Calculated properties

We ran DFT (r2SCAN) on ScTaMn4 [R3m] and found that its absorption of a small sphere in water (400 to 700 nm) is 12 μm²/μm³ and its absorption of a small sphere in water (700 to 1350 nm) is 4.2 μm²/μm³.

We ran DFT (r2SCAN) on Ga2RhCa [Cmcm, no. 63] and found that its absorption of a small sphere in water (400 to 700 nm) is 25 μm²/μm³ and its absorption of a small sphere in water (700 to 1350 nm) is 4.8 μm²/μm³.

We ran DFT (r2SCAN) on Ga2PtCa [Cmcm, no. 63] and found that its absorption of a small sphere in water (400 to 700 nm) is 20 μm²/μm³ and its absorption of a small sphere in water (700 to 1350 nm) is 6.1 μm²/μm³.

When Hg2Ca [P6/mmm, no. 191] is calculated with DFT (r2SCAN), the absorption of a small sphere in water (400 to 700 nm) is 30 μm²/μm³ and the absorption of a small sphere in water (700 to 1350 nm) is 3.6 μm²/μm³.

We ran DFT (r2SCAN) on Ga3Au4CuBa2 [P-4m2, no. 115] and found that its absorption of a small sphere in water (400 to 700 nm) is 24 μm²/μm³ and its absorption of a small sphere in water (700 to 1350 nm) is 5.2 μm²/μm³.

We ran DFT (r2SCAN) on Al4Rh2Co [P4/mmm, no. 123] and found that its absorption of a small sphere in water (400 to 700 nm) is 22 μm²/μm³ and its absorption of a small sphere in water (700 to 1350 nm) is 6.2 μm²/μm³.

We ran DFT (r2SCAN) on Al6AuPd5 [Cmmm, no. 65] and found that its absorption of a small sphere in water (400 to 700 nm) is 28 μm²/μm³ and its absorption of a small sphere in water (700 to 1350 nm) is 1.8 μm²/μm³.

We ran DFT (r2SCAN) on Zn3Hf3C [Fd-3m, no. 227] and found that its absorption of a small sphere in water (400 to 700 nm) is 17 μm²/μm³ and its absorption of a small sphere in water (700 to 1350 nm) is 4.9 μm²/μm³.

When Sn2PdLa8 [C2/m, no. 12] is calculated with DFT (r2SCAN), the absorption of a small sphere in water (400 to 700 nm) is 18 μm²/μm³ and the absorption of a small sphere in water (700 to 1350 nm) is 5.0 μm²/μm³.

We ran r2SCAN+U on NbTiCaSrO6 [F-43m, no. 216] and found that its absorption of a small sphere in water (400 to 700 nm) is 1.9 μm²/μm³ and its absorption of a small sphere in water (700 to 1350 nm) is 35 μm²/μm³.

We ran DFT (r2SCAN) on Al3ScGe3 [R-3, no. 148] and found that its absorption of a small sphere in water (400 to 700 nm) is 8.8 μm²/μm³ and its absorption of a small sphere in water (700 to 1350 nm) is 2.8 μm²/μm³.

When Sn5Au [Cmmm, no. 65] is calculated with DFT (r2SCAN), the absorption of a small sphere in water (400 to 700 nm) is 5.5 μm²/μm³ and the absorption of a small sphere in water (700 to 1350 nm) is 1.4 μm²/μm³.